transition-state theory on HSE06-D3(BJ)//r2SCAN+rVV10 gives H2O adsorbed on a full inhibitor layer of CF3COOH (bound by CF3COOH + OH* → C2O2F3* + H2O; 4.2 per nm²) on amorphous HfO2 with 6.7 OH/nm² (1.19 nm² supercell, gas pressure 10 Pa) (remark: r2SCAN+rVV10 missed its lab check on layers' densities and losses; one patch of a glass that a learned potential made) a lg θ_eq for molecular adsorption at 250 °C, with no reactions considered of -2.0.
transition-state theory on rev-vdW-DF2//r2SCAN+rVV10 predicts that tris(acetylacetonato)ruthenium adsorbed on a full inhibitor layer of aniline (bound by aniline → C6H6N* + ½ H2; 1.9 per nm²), less one molecule per cell, on Ru (0001), bare (1.57 nm² supercell, gas pressure 10 Pa) (remark: not checked against measurements; with estimated vibrations) has a lg θ_eq for molecular adsorption at 250 °C, with no reactions considered of 0.0.
transition-state theory on r2SCAN+rVV10 gives bis(ethylcyclopentadienyl)ruthenium adsorbed on Co(0001) at full monolayer H* coverage on fcc sites (0.84 nm² supercell, gas pressure 10 Pa) (remark: not checked against measurements; another reaction may be faster; crowded by its periodic images) a lg θ_eq for molecular adsorption at 250 °C, with no reactions considered of -4.5.
transition-state theory on optB88-vdW//r2SCAN+rVV10 gives tricarbonyl(trimethylenemethane)ruthenium adsorbed on Cu (100), bare (1.01 nm² supercell, gas pressure 10 Pa) (remark: not checked against measurements; the adsorbed molecule has a nearly broken bond) a lg θ_eq for molecular adsorption at 250 °C, with no reactions considered of -0.3.
transition-state theory on r2SCAN+rVV10 gives tricarbonyl(2,3-dimethylbutadiene)ruthenium adsorbed on bare TiC(100) (1.21 nm² cell, gas at 10 Pa) (remark: not checked against measurements) a lg θ_eq for molecular adsorption at 250 °C, with no reactions considered of 0.0.
transition-state theory on r2SCAN+rVV10 predicts that tris(acetylacetonato)iridium adsorbed on TiN(100) (clean surface) (1.78 nm² supercell, gas pressure 10 Pa) (remark: not checked against measurements; the adsorbed molecule has a nearly broken bond) has a lg θ_eq for molecular adsorption at 250 °C, with no reactions considered of 0.0.
transition-state theory on ωB97M-V//r2SCAN+rVV10 gives bis(ethylcyclopentadienyl)ruthenium adsorbed on GaN(0001) with 0.75 ML OH + 0.25 ML H2O on the surface Ga atoms (1.05 nm² supercell, gas pressure 10 Pa) (remark: not checked against measurements; the polar slab has an unscreened field; the slab has a lower form) a lg θ_eq for molecular adsorption at 250 °C, with no reactions considered of -6.1.
transition-state theory on rev-vdW-DF2//r2SCAN+rVV10 gives H2 adsorbed on amorphous Ta2O5 with 4.7 OH/nm² after O-H* + Ru(cymene)(chd) → O-Ru(cymene)(chd·H)* (1.27 nm² supercell, gas pressure 10 Pa) (remark: not checked against measurements; one patch of a glass that a learned potential made; the slab has a lower form) a lg θ_eq for molecular adsorption at 250 °C, with no reactions considered of -8.0.
transition-state theory on rev-vdW-DF2//r2SCAN+rVV10 gives MoCl5 adsorbed on a full inhibitor layer of pyridine (bound by pyridine → C5H4N* + ½ H2; 4.2 per nm²) on bare Pt(111) (1.67 nm² cell, gas at 10 Pa) (remark: not checked against measurements; each molecule is taken to wait as the bound ion; the adsorbed precursor is ionized, so this holds only at about one per cell; with estimated vibrations) a lg θ_eq for molecular adsorption at 400 °C, with no reactions considered of -0.3.
transition-state theory on optB88-vdW//r2SCAN+rVV10 predicts that WCl5 adsorbed on Mo (110), bare (1.12 nm² supercell, gas pressure 10 Pa) (remark: not checked against measurements) has a lg θ_eq for molecular adsorption at 250 °C, with no reactions considered of 0.0.
transition-state theory on optB88-vdW//r2SCAN+rVV10 predicts that H2 adsorbed on amorphous WO3 with 4.1 OH per nm² (a model of tungsten's native oxide), carrying the product of O-H* + Ru(acac)3 → O-Ru(acac)2* + Hacac (1.46 nm² cell, gas at 10 Pa) (remark: not checked against measurements; one patch of a glass that a learned potential made; the precursor's own reaction is doubtful) has a lg θ_eq for molecular adsorption at 250 °C, with no reactions considered of -7.8.
transition-state theory on r2SCAN+rVV10 predicts that H2 adsorbed on Si(100)-(2×1), with one H on each dimer atom, carrying the product of Si-H* + Ru(C6H6)(chd) → Si-Ru(C6H6)(chd·H)* (1.18 nm² supercell, gas pressure 10 Pa) (remark: not checked against measurements) has a lg θ_eq for molecular adsorption at 250 °C, with no reactions considered of -7.3.
transition-state theory on rev-vdW-DF2//r2SCAN+rVV10 gives tricarbonyl(trimethylenemethane)ruthenium adsorbed on a full inhibitor layer of ethanol (bound by EtOH + OH* → C2H5O* + H2O; 4.5 per nm²) on hydroxylated m-ZrO2(-111), bridging OH coverage 4.5 nm⁻² (1.33 nm² supercell, gas pressure 10 Pa) (remark: not checked against measurements; with estimated vibrations) a lg θ_eq for molecular adsorption at 250 °C, with no reactions considered of -10.4.
transition-state theory on HSE06-D3(BJ)//r2SCAN+rVV10 predicts that methoxo(methyl)bis(methylcyclopentadienyl)hafnium adsorbed on α-cristobalite SiO2(101) at a coverage of 4.9 Cl nm⁻² (1.63 nm² supercell, gas pressure 10 Pa) (remark: not checked against measurements) has a lg θ_eq for molecular adsorption at 250 °C, with no reactions considered of -8.0.
transition-state theory on rev-vdW-DF2//r2SCAN+rVV10 gives H2 adsorbed on AlN(0001), with NH2 on three in four of the top Al atoms and NH3 on the rest, carrying the product of Ru(PhEt)(Et-chd) → Ru(PhEt)* + Et-chd (1.00 nm² supercell, gas pressure 10 Pa) (remark: not checked against measurements; includes a rearrangement of the surface; the polar slab has an unscreened field; the precursor's own reaction is doubtful) a lg θ_eq for molecular adsorption at 250 °C, with no reactions considered of -6.8.
transition-state theory on optB88-vdW//r2SCAN+rVV10 gives tetrakis(dimethylamido)hafnium adsorbed on a full inhibitor layer of acetylacetone (enol) (bound by Hacac + OH* → C5H7O2* + H2O; 2.5 per nm²), less one molecule per cell, on native-oxide model for ruthenium consisting of a disordered RuO2 layer on Ru(0001) with 3.8 OH per square nanometre (1.57 nm² supercell, gas pressure 10 Pa) (remark: not checked against measurements; its electronic state is in doubt; one patch of a glass that a learned potential made; with estimated vibrations) a lg θ_eq for molecular adsorption at 250 °C, with no reactions considered of 0.0.
transition-state theory on optB88-vdW//r2SCAN+rVV10 gives tris(tert-butoxy)(hydroxy)silane adsorbed on a full inhibitor layer of aniline (bound by aniline → C6H6N* + ½ H2; 2.7 per nm²) on W (110), bare (1.48 nm² supercell, gas pressure 10 Pa) (remark: not checked against measurements; with estimated vibrations) a lg θ_eq for molecular adsorption at 250 °C, with no reactions considered of -4.0.
transition-state theory on HSE06-D3(BJ)//r2SCAN+rVV10 gives H2 adsorbed on amorphous TiO2 with 4.1 OH per nm², carrying the product of Ru(acac)2(CO)2 → Ru(acac)2(CO)* + CO (1.46 nm² supercell, gas pressure 10 Pa) (remark: not checked against measurements; one patch of a glass that a learned potential made) a lg θ_eq for molecular adsorption at 250 °C, with no reactions considered of -8.0.
transition-state theory on r2SCAN+rVV10 predicts that bis(ethylcyclopentadienyl)ruthenium adsorbed on a full inhibitor layer of phenol (bound by phenol → C6H5O* + H*; 1.7 per nm²), less one molecule per cell, on amorphous Si3N4 with surface densities of 4.3 NH2 and 4.3 NH per nm² (1.16 nm² supercell, gas pressure 10 Pa) (remark: not checked against measurements; one patch of a glass that a learned potential made; the slab has a lower form; with estimated vibrations) has a lg θ_eq for molecular adsorption at 250 °C, with no reactions considered of -3.6.
transition-state theory on HSE06-D3(BJ)//r2SCAN+rVV10 predicts that HfCl4 adsorbed on a full inhibitor layer of butanethiol (bound by BuSH + OH* → C4H9S* + H2O; 5.8 per nm²), less one molecule per cell, on (0001)-oriented hexagonal La2O3 with a hydroxyl-terminated surface carrying 10.0 OH sites per nm² (1.20 nm² supercell, gas pressure 10 Pa) (remark: not checked against measurements; the slab has a lower form; the surface has many forms, and lower ones may exist; with estimated vibrations) has a lg θ_eq for molecular adsorption at 250 °C, with no reactions considered of -7.1.
transition-state theory on optB88-vdW//r2SCAN+rVV10 gives MoO2Cl2 adsorbed on a full inhibitor layer of aniline (bound by aniline → aniline*; 1.3 per nm²), less one molecule per cell, on Ir (111), bare (1.59 nm² supercell, gas pressure 10 Pa) (remark: not checked against measurements; a better pose may have been missed; with estimated vibrations) a lg θ_eq for molecular adsorption at 400 °C, with no reactions considered of 0.0.
transition-state theory on rev-vdW-DF2//r2SCAN+rVV10 gives tetrakis(dimethylamido)hafnium adsorbed on a full inhibitor layer of aniline (bound by aniline → C6H6N* + H*; 2.7 per nm²) on bare NiSi(010), in the setting Pnma, whose b is the shortest axis (1.13 nm² cell, gas at 10 Pa) (remark: not checked against measurements; the slab has a lower form; with estimated vibrations) a lg θ_eq for molecular adsorption at 250 °C, with no reactions considered of -7.1.
transition-state theory on HSE06-D3(BJ)//r2SCAN+rVV10 predicts that HfCl4 adsorbed on a full inhibitor layer of (dimethylamino)trimethylsilane (bound by SiMe3(NMe2) + H* → SiC3H9* + C2H7N; 2.8 per nm²) on wurtzite CoO(0001) with 5.7 bridging OH per nm² (a model of cobalt's native oxide) (1.40 nm² cell, gas at 10 Pa) (remark: not checked against measurements; with estimated vibrations) has a lg θ_eq for molecular adsorption at 250 °C, with no reactions considered of -9.2.
transition-state theory on rev-vdW-DF2//r2SCAN+rVV10 gives H2O adsorbed on a full inhibitor layer of bis(dimethylamino)dimethylsilane (bound by SiMe2(NMe2)2 → SiC4H12N* + C2H6N*; 1.3 per nm²) on pristine C54-TiSi2(001) (1.57 nm² supercell, gas pressure 10 Pa) (remark: r2SCAN+rVV10 missed its lab check on layers' densities and losses; the slab has a lower form) a lg θ_eq for molecular adsorption at 250 °C, with no reactions considered of -5.5.